First-principles data

- Al4NAs2Bi [I-4]: DFT (r2SCAN) (remark: doubtful: the gap is so narrow that the bands may be crossed or inverted) calculated min. direct gap 0.246 eV
- PbHg2ZnS4 [R3m], on the lattice of CdHg2ZnS4: DFT (PBEsol) calculated min. direct gap 0.853 eV